Calculated properties

Compound	Space group	Case	Functional	Remark	Result
C$_{2}$H$_{6}$N$_{10}$S$_{2}$	P$\bar{1}$, No. 2	at 4.5 gigapascals	r2SCAN+D3(BJ)	-	calculated E$_{gap}$ 2.1 eV
Ge$_{5}$N$_{8}$Si	Pm, No. 6	+1.8% shear, axes [001] and [010]	r2SCAN meta-GGA	doubtful: two programs disagree under PBEsol	harmonic mean of the directional hole effective masses 6.592 m0
Co$_{6}$PtPd intermetallic	Cm, No. 8	-	r2SCAN meta-GGA	-	net spin moment 1.6 μB per atom
YPt$_{2}$Ni intermetallic	P4/mmm, No. 123	-	DFT (PBEsol)	-	calculated E$_{gap}$ 0.0 eV
Ti$_{5}$Ni$_{3}$ intermetallic	Im$\bar{3}$m, No. 229	-	DFT (PBEsol)	without LO-TO splitting	highest phonon wavenumber at q = 0 (without LO–TO splitting) 271 cm^-1
NbWCoCu intermetallic	Pmm2, No. 25	at the lattice parameters of NbWIrCu	HSEsol	-	calculated E$_{gap}$ 0.0 eV
magnesium beryllium zinc selenide (MgBeZn$_{2}$Se$_{4}$)	I$\bar{4}$2m, No. 121	-	DFT-LDA	-	calculated direct gap E$_{g}$,dir 1.924 eV
BiGd$_{4}$O$_{4}$Sb	P4/mmm, No. 123	-	PBEsol+SOC	-	net spin moment 2.8 μB per atom
Cr$_{2}$Cu$_{2}$Pb$_{2}$S$_{5}$Te	Pm, No. 6	-	HSEsol	-	calculated E$_{gap}$ 0.7 eV
rubidium sodium copper hydride (RbNaCu$_{2}$H$_{4}$)	F$\bar{4}$3m, No. 216	-	r2SCAN meta-GGA	-	harmonic mean of the directional hole effective masses 0.591 m0
Cl$_{6}$GeMn$_{2}$	C2/m, No. 12	parallel magnetic moments	r2SCAN+rVV10	-	cell volume per atom 24 Å3/atom
wolframite-type manganese molybdate	-	-	r2SCAN meta-GGA	not the ground state	net spin moment 0.8 μB per atom
Ni2In-type strontium fluoride	-	at 6 gigapascals	HSE06+BSE	-	median energy of optical excitations 12.53 eV
Bi$_{2}$GaS$_{6}$Sb	R3m, No. 160	at 1.5 gigapascals	HSE06+D3(BJ)	-	electron effective mass m* 0.25 m0
Sc$_{3}$Au$_{2}$Zn$_{2}$In$_{2}$ intermetallic	Cm, No. 8	-	r2SCAN meta-GGA	-	cell volume per atom 19 Å3/atom
As$_{4}$BGa$_{4}$P	Imm2, No. 44	+2% (100) biaxial strain	BLYP	-	cell volume per atom 23 Å3/atom